{"formula": "Co2CrSi Heusler alloy", "xc": "r2SCAN meta-GGA", "nearest-neighbour Co–Cr distance [Å]": 2.42, "nearest-neighbour Co–Si distance [Å]": 2.42}